harmonic transition-state theory on rev-vdW-DF2 run on the reaction CH3CH2I* → C2H5* + I* on Ru(0001) precovered with 1.3 dmbd per nm², 1.59 nm² cell, dmbd: 2,3-dimethylbutadiene (remark: this method missed its lab check on clean surfaces' barriers; any barrier to entering the layer is left out; further bonds break past the saddle) finished: decadic logarithm of the reactive sticking coefficient at 300 °C in the absence of blocking by the layer = 0.0
harmonic transition-state theory on optB88-vdW//rev-vdW-DF2 run on MoCl4(a) → MoCl3(a) + Cl(a) on the Mo(321) surface with a preadsorbed oxygen density of 10.8 atoms/nm², periodic surface cell of 1.11 square nanometres (remark: the same calculation in rev-vdW-DF2 missed its lab check on clean surfaces' barriers; the layer rearranges into a higher form than its reference, and a lower one may exist; may be too fast, as any rise to the separated fragments isn't counted) finished: decadic logarithm of the reactive sticking coefficient at 300 °C in the absence of blocking by the layer = 0.0